{"compound": "Dy2Co2Al intermetallic", "space_group": "Immm", "method": "r2SCAN", "Vzz at the Co nucleus [×10²¹ V/m²]": 1.20, "Co quadrupolar asymmetry parameter ηQ": 0.58, "magnitude of the Co quadrupole coupling constant [MHz]": 12.2, "highest Co NQR frequency [MHz]": 2.52, "Vzz at the Al nucleus [×10²¹ V/m²]": 2.44, "Al quadrupolar asymmetry parameter ηQ": 0.78}
{"compound": "uranium ruthenium boride URu4B4", "space_group": "I41/acd", "method": "r2SCAN", "Vzz at the Ru nucleus [×10²¹ V/m²]": -4.46, "Ru quadrupolar asymmetry parameter ηQ": 0.89, "magnitude of the Ru quadrupole coupling constant [MHz]": 49.6, "highest Ru NQR frequency [MHz]": 13.4, "Vzz at the B nucleus [×10²¹ V/m²]": 0.45, "B quadrupolar asymmetry parameter ηQ": 0.78}
{"compound": "monoclinic terbium oxyhydroxide", "method": "r2SCAN", "Vzz at the H nucleus [×10²¹ V/m²]": 4.52, "H quadrupolar asymmetry parameter ηQ": 0.00, "magnitude of the H quadrupole coupling constant [MHz]": 0.312, "highest H NQR frequency [MHz]": 0.234}
{"compound": "Y6Mg23Zn intermetallic", "space_group": "Fm-3m", "method": "r2SCAN", "Vzz at the Zn nucleus [×10²¹ V/m²]": 0.00}
{"compound": "CaCr4(PO4)4", "space_group": "P1", "method": "r2SCAN+U", "Vzz at the Ca nucleus [×10²¹ V/m²]": 3.08, "Ca quadrupolar asymmetry parameter ηQ": 0.40, "magnitude of the Ca quadrupole coupling constant [MHz]": 3.04, "highest Ca NQR frequency [MHz]": 0.640}
{"compound": "OsPS", "space_group": "P21/c", "method": "r2SCAN", "Vzz at the P nucleus [×10²¹ V/m²]": 11.5, "P quadrupolar asymmetry parameter ηQ": 0.10, "Vzz at the S nucleus [×10²¹ V/m²]": -4.82, "S quadrupolar asymmetry parameter ηQ": 0.55, "magnitude of the S quadrupole coupling constant [MHz]": 8.08, "highest S NQR frequency [MHz]": 4.24}
{"compound": "AgInGa2 intermetallic", "space_group": "P21/m", "method": "r2SCAN", "Vzz at the Ga nucleus [×10²¹ V/m²]": -3.30, "Ga quadrupolar asymmetry parameter ηQ": 0.22, "magnitude of the Ga quadrupole coupling constant [MHz]": 13.7, "highest Ga NQR frequency [MHz]": 6.88}
{"compound": "CuHfInSSe2", "space_group": "Cmcm", "method": "r2SCAN", "Vzz at the Cu nucleus [×10²¹ V/m²]": 1.62, "Cu quadrupolar asymmetry parameter ηQ": 0.41, "magnitude of the Cu quadrupole coupling constant [MHz]": 8.61, "highest Cu NQR frequency [MHz]": 4.42, "Vzz at the In nucleus [×10²¹ V/m²]": 1.70, "In quadrupolar asymmetry parameter ηQ": 0.53}
{"compound": "Zr6ZnSn intermetallic", "space_group": "Pm-3", "method": "r2SCAN", "Vzz at the Zr nucleus [×10²¹ V/m²]": 10.0, "Zr quadrupolar asymmetry parameter ηQ": 0.18, "magnitude of the Zr quadrupole coupling constant [MHz]": 42.7, "highest Zr NQR frequency [MHz]": 12.7, "Vzz at the Zn nucleus [×10²¹ V/m²]": 0.00, "Vzz at the Sn nucleus [×10²¹ V/m²]": 0.00}
{"compound": "Zr3RhAu2Zn3 intermetallic", "space_group": "P-62m", "method": "r2SCAN", "Vzz at the Zr nucleus [×10²¹ V/m²]": -1.08, "Zr quadrupolar asymmetry parameter ηQ": 0.47, "magnitude of the Zr quadrupole coupling constant [MHz]": 4.60, "highest Zr NQR frequency [MHz]": 1.33, "Vzz at the Rh nucleus [×10²¹ V/m²]": 9.41, "Rh quadrupolar asymmetry parameter ηQ": 0.00}
{"compound": "SrInAl intermetallic", "space_group": "Pnma", "method": "r2SCAN", "Vzz at the Sr nucleus [×10²¹ V/m²]": 2.22, "Sr quadrupolar asymmetry parameter ηQ": 0.14, "magnitude of the Sr quadrupole coupling constant [MHz]": 16.4, "highest Sr NQR frequency [MHz]": 2.73, "Vzz at the In nucleus [×10²¹ V/m²]": -2.23, "In quadrupolar asymmetry parameter ηQ": 0.90}
{"compound": "C20H36BrCuN4", "space_group": "I-4m2", "method": "r2SCAN+rVV10", "Vzz at the N nucleus [×10²¹ V/m²]": 0.36, "N quadrupolar asymmetry parameter ηQ": 0.52, "magnitude of the N quadrupole coupling constant [MHz]": 0.177, "highest N NQR frequency [MHz]": 0.156, "Vzz at the Cu nucleus [×10²¹ V/m²]": -0.117, "Cu quadrupolar asymmetry parameter ηQ": 0.00}